DFT results

At the PBEsol ΔSCF on r2SCAN geometries level, a Zn$_{\mathrm{Si}}$-Na$_{\mathrm{i}}$ pair in Si (charge -1, atom: Si with 3 Si at 2.33 to 2.41 Å, 1 Zn at 2.45 Å and 1 Na at 2.72 Å, 2.4 Å from the defect) (remark: such values missed their lab check; one k-point can split like atoms by about 0.3 eV; the frozen core may make Si's shifts 10 to 20% too large) shows a Si 2p core-level shift relative to the perfect crystal of -0.81 eV.
At the r²SCAN level, brittle cleavage parallel to the (10-10) crystallographic plane of hexagonal Be (P6$_3$/mmc) (cut across the 1.31 Å interlayer gap) shows a broken-bond density of 74.3 per nm² and a longitudinal stiffness coefficient C$_{nnnn}$ along the plane normal n of 325 GPa.
According to RPBE, an adsorbed Rh atom on Si-terminated RhSi(011) (MnP type) (most stable termination, unreconstructed) (remark: the same calculation in r2SCAN missed its lab check on pure metals' adatoms) has an energy barrier to migration parallel to [100] of 1.31 eV, a Q$_∥$ (E$_f$ + E$_m$) for diffusion parallel to [100], stoichiometric crystal at 300 °C of 2.59 eV, a migration barrier across [100] of 1.03 eV and an E$_a$ of diffusion ⊥ [100], formation energy included, stoichiometric crystal at 300 °C of 2.31 eV.
At the RPBE level, Ru on Au's site next to a vacancy of Au in Au (Fm-3m) (in the lowest form on its migration path) (remark: a rival form or path lies close; the same calculation in PBEsol missed its lab check) shows a relaxation volume of -11.9 Å^3.
At the r2SCAN+rVV10 level, a free-standing (001) film of 8 cation layers cut from monoclinic (P21/c) ZrO2 (in-plane lattice relaxed, with areas as cut, bare) (remark: this method missed its lab check) shows an interlayer relaxation between cation layers 1 and 2 relative to the bulk (numbered from the surface, averaged over both faces) of 0.6 %, an interlayer relaxation between cation layers 2 and 3 relative to the bulk (numbered from the surface, averaged over both faces) of 3.8 %, an interlayer relaxation between cation layers 3 and 4 relative to the bulk (numbered from the surface, averaged over both faces) of 1.1 % and an interlayer relaxation between cation layers 4 and 5 relative to the bulk (numbered from the surface, averaged over both faces) of 3.2 %.
According to r²SCAN, a C$_{\mathrm{As}}$ center in AlAs (charge -1, atom: Al with 1 C at 2.01 Å and 3 As at 2.53 Å, 2.0 Å from the defect) has a ground-state Bader charge of Al of 2.06 e and a defect-induced change in the Bader charge on aluminum of 0.07 e.
At the r²SCAN level, interstitial N in Hf (P63/mmc) (most stable site, N next to 6 Hf) shows a closest N-Hf contact of 2.22 Å and a shortest distance from N to any Hf site of the undistorted host lattice of 2.23 Å.
According to harmonic transition-state theory on rev-vdW-DF2, the elementary step Ir(CH$_3$C(O)CC(CH$_3$)O)(C$_2$H$_4$)$_2$* → Ir(C$_2$H$_4$)$_2$* + CH$_3$C(O)CC(CH$_3$)O* over the Ir(111) slab (remark: this method missed its lab check on barriers; no saddle, as the path falls straight to the products) has a decadic logarithm of the forward rate coefficient in s⁻¹ at 200 °C of 12.6, a decadic logarithm of the forward rate coefficient in s⁻¹ at 300 °C of 12.5, a decadic logarithm of the forward rate coefficient in s⁻¹ at 400 °C of 12.5 and a log10 of the site-normalized backward rate constant in s⁻¹ at unit coverages, 300 °C of 7.0.